Computed values

tetragonal BaAu₂ZnIn in I-4m2 | PBEsol | D(E) averaged from about 0.2 eV below to about 0.2 eV above EF 0.540 states/eV per atom